Formula  Symmetry  Case  Functional  Result
TiSn$_2$O$_4$  P4$_2$/mbc  carriers: holes  HSE06  least vertical distance from the holes' band to the next, near its edge, in HSE06 0.00 eV
Al4Si  I4/m  -  anisotropic Eliashberg theory in r2SCAN  superconducting temperature by anisotropic Eliashberg theory in r2SCAN, with any correction for spin-orbit coupling 5.6 K
Hf$_2$Zr$_2$CuHg  P4/mmm  -  r2SCAN  computed band gap 0.00 eV
TiTa$_2$O$_6$  P4$_2$/mnm  double counting: following, kelvin: 600  PBEsol+DMFT at 600 K  magnetic ions' share of the states at the poorer edge of the gap by DMFT, taken as 0 if there is no gap or a wide band sets it 33 %